DFT results

When KLaSi4 (Pmmm, no. 47) is calculated with LDA, the DOS near E_F (about ±0.2 eV) is 0.335 states/eV per atom.